HSE03 predicts that ZnBeTe2 (010) (#26) (film 7.1 angstroms in thickness) has an electron affinity of 2.91 eV. LDA predicts that Br incorporated on the Cl sublattice in CrNa3Cl6 (#163) (1 of 24 replaced) has a theoretical widest gap near the Fermi level of 1.635 eV and a theoretical gap between filled and empty levels of 1.635 eV. PET-OMat-S (machine-learned potential) predicts that a neutral Ti vacancy (site 1 of 3) in Ti5Co6Cu (C2/m) (24-atom cell, from the pure elements) has a formation energy of 2.56 eV. PET-OMat-S (machine-learned potential) gives SnCu3 (#194) a formation energy of -0.01 eV per atom. Experimentally, SnCu3 (ε) has a formation enthalpy of -31 kJ/mol (298 K).